When a single Al adatom on 3% biaxially tensile-strained Au(111) is calculated with GGA-PBEsol (remark: not checked against measurements; the adatom is metastable, as it's lower once it enters or rearranges the surface), the E<sub>a</sub> for hopping along the fast-diffusion direction is 0.121 eV and the activation barrier for atomic exchange between the adatom and the surface layer is 0.140 eV. When an isolated V adatom on a 1T-HfS<sub>2</sub> monolayer is calculated with GGA-PBEsol (remark: the same calculation in r2SCAN+rVV10 missed its lab check on barriers), the E<sub>a</sub> for hopping along the fast-diffusion direction is 1.136 eV. We ran r2SCAN+rVV10 on a single W adatom on 1.5% biaxially tensile-strained Ti(0001) (remark: not checked against measurements; functionals disagree on its spin) and found that its E<sub>a</sub> for hopping along the fast-diffusion direction is 0.120 eV and its activation barrier for atomic exchange between the adatom and the surface layer is 0.837 eV. When a hydrogen adatom on silver (110) is calculated with GGA-PBEsol (remark: the same calculation in r2SCAN+rVV10 missed its lab check on barriers), the E<sub>a</sub> for hopping along the fast-diffusion direction is 0.134 eV. When a single W adatom on Pt(111) with a quarter monolayer of S is calculated with RPBE (remark: not checked against measurements; it has partly or wholly broken a bond of the surface; the added element's arrangement is assumed), the E<sub>a</sub> for hopping along the fast-diffusion direction is 0.707 eV. We ran RPBE on a single Pt adatom on 3% biaxially tensile-strained Ir(111) (remark: not checked against measurements) and found that its E<sub>a</sub> for hopping along the fast-diffusion direction is 0.282 eV. When a single Au adatom on 1.5% biaxially tensile-strained Ru(0001) is calculated with GGA-PBEsol (remark: not checked against measurements), the E<sub>a</sub> for hopping along the fast-diffusion direction is 0.123 eV. We ran r2SCAN+rVV10 on a single Al adatom on 3% biaxially tensile-strained Mo(110) (remark: not checked against measurements) and found that its E<sub>a</sub> for hopping along the fast-diffusion direction is 0.500 eV. When a single W adatom on Ta(100) is calculated with RPBE (remark: the same calculation in r2SCAN+rVV10 missed its lab check on barriers), the E<sub>a</sub> for hopping along the fast-diffusion direction is 1.555 eV and the activation barrier for atomic exchange between the adatom and the surface layer is 2.029 eV. We ran r2SCAN+rVV10 on a single Pb adatom on clean RuAl(110) (remark: this method missed its lab check on barriers; the program warned about an electronic state; the slab's magnetism may be an artefact) and found that its E<sub>a</sub> for hopping along the fast-diffusion direction is 0.551 eV and its hopping diffusion barrier along the second easiest direction is 0.577 eV. We ran rev-vdW-DF2 on a single Mg adatom on bare GaN(10-10) (remark: the same calculation in r2SCAN+rVV10 missed its lab check on barriers; the adatom is metastable, as it's lower once it enters or rearranges the surface) and found that its E<sub>a</sub> for hopping along the fast-diffusion direction is 0.233 eV and its hopping diffusion barrier along the second easiest direction is 1.051 eV. When a single W adatom on Cu(111) with Au in a quarter of its top layer is calculated with GGA-PBEsol (remark: not checked against measurements; the added element's arrangement is assumed), the E<sub>a</sub> for hopping along the fast-diffusion direction is 0.217 eV and the activation barrier for atomic exchange between the adatom and the surface layer is 0.697 eV. We ran GGA-PBEsol on a single Ni atom adsorbed on Al(111) at a biaxial strain of −3% (remark: not checked against measurements) and found that its E<sub>a</sub> for hopping along the fast-diffusion direction is 0.084 eV and its activation barrier for atomic exchange between the adatom and the surface layer is 0.473 eV. When a single Re adatom on Ni(111) is calculated with r2SCAN+rVV10 (remark: this method missed its lab check on barriers; functionals disagree on its spin), the E<sub>a</sub> for hopping along the fast-diffusion direction is 0.091 eV. When a single Ir adatom on clean InP(110) is calculated with r2SCAN+rVV10 (remark: this method missed its lab check on barriers; the adatom is metastable, as it's lower once it enters or rearranges the surface; it may sink or react before it hops; it lies within the top layers, so is no ordinary adatom; probably depends on the cell's size), the E<sub>a</sub> for hopping along the fast-diffusion direction is 0.467 eV. We ran rev-vdW-DF2 on Co single adatom on graphene, 3% biaxial stretch (remark: the same calculation in r2SCAN+rVV10 missed its lab check on barriers) and found that its E<sub>a</sub> for hopping along the fast-diffusion direction is 0.496 eV. When an adsorbed Fe monomer on the clean (0001) surface of beta-Si<sub>3</sub>N<sub>4</sub> is calculated with GGA-PBEsol (remark: the same calculation in r2SCAN+rVV10 missed its lab check on barriers; the surface is metastable, as it has a lower form), the E<sub>a</sub> for hopping along the fast-diffusion direction is 1.699 eV. When an isolated Si adatom on a 1T-PtSe<sub>2</sub> monolayer is calculated with HSE06//r2SCAN+rVV10 (remark: the same calculation in r2SCAN+rVV10 missed its lab check on barriers; the adatom is metastable, as it's lower once it enters or rearranges the surface; it may sink or react before it hops), the E<sub>a</sub> for hopping along the fast-diffusion direction is 1.101 eV. When an antimony adatom on tungsten (110) is calculated with RPBE (remark: the same calculation in r2SCAN+rVV10 missed its lab check on barriers), the E<sub>a</sub> for hopping along the fast-diffusion direction is 0.597 eV. We ran r2SCAN+rVV10 on an aluminum adatom on zinc (0001) (remark: this method missed its lab check on barriers) and found that its E<sub>a</sub> for hopping along the fast-diffusion direction is 0.035 eV. When a single Sb adatom on Nb(110) is calculated with GGA-PBEsol (remark: the same calculation in r2SCAN+rVV10 missed its lab check on barriers), the E<sub>a</sub> for hopping along the fast-diffusion direction is 0.408 eV. When a single Au adatom on monolayer WSe<sub>2</sub> under 3% of biaxial tension is calculated with rev-vdW-DF2 (remark: the same calculation in r2SCAN+rVV10 missed its lab check on barriers), the E<sub>a</sub> for hopping along the fast-diffusion direction is 0.045 eV. We ran r2SCAN+rVV10 on one Co ad-atom on Co(0001), θ_O = 1/4 (remark: not checked against measurements; the added element's arrangement is assumed) and found that its E<sub>a</sub> for hopping along the fast-diffusion direction is 0.688 eV. We ran GGA-PBEsol on an isolated Pt adatom on a 1T-HfSe<sub>2</sub> monolayer (remark: the same calculation in r2SCAN+rVV10 missed its lab check on barriers) and found that its E<sub>a</sub> for hopping along the fast-diffusion direction is 0.639 eV.